diffusion of the interstitial N along the coincidence interface of tetragonal WSi2(110) with Ti-terminated TiN(111) (coincidence-site match of 4:9 surface cells, θ = 0.2°, TiN strain 1.2%, 0.4%) was studied in RPBE (remark: the same calculation in r2SCAN missed its lab check; an idealized interface), where its defect formation energy at the boundary minus that of the same defect in bulk WSi2 equals -3.39 eV.